First-principles data

When IrAsO4 (C2/c) is calculated with optB88-vdW (remark: doubtful: it includes the strain energy of another functional's geometry), the energy of formation is -1.0 eV/atom.
We ran r²SCAN+rVV10 on C20H16Br2 (P-1) ((001) in-plane biaxial strain of -0.8%) and found that its energy relative to the unstrained cell is 0.063 meV/atom and its mean in-plane stress, positive in tension is -0.190 GPa.
We ran HSE12s on HgAl2Po4 (I-4) ((001) in-plane biaxial strain of +1%) and found that its theoretical smallest direct gap is 0.868 eV.
When CH5NO2 (Pc) is calculated with HSE06+D3, the theoretical band gap is 6.7 eV.
We ran DFT-PBEsol on the strontium lithium gold oxide Sr2LiAuO4 (P4/mmm) and found that its lowest optical phonon at the zone centre (negative if imaginary) is 100.6 cm⁻¹.
We ran hybrid DFT (HSE06) on the thallium scandium fluoride TlScF6 (R-3) and found that its theoretical smallest direct gap is 6.489 eV, its shear modulus (Hill average) is 16.82 GPa, its Young's modulus (Hill average) is 33.41 GPa, its elastic constant C11 is 32.50 GPa, its elastic constant C12 is -14.69 GPa and its elastic constant C13 is 9.21 GPa.
We ran DFT (r2SCAN) on intermetallic Sc3Au2In (P4/mmm) and found that its energy of formation is -0.8 eV/atom.
When BaCa2InO4F (I4/mcm) is calculated with hybrid DFT (HSE06), the theoretical band gap is 4.8 eV.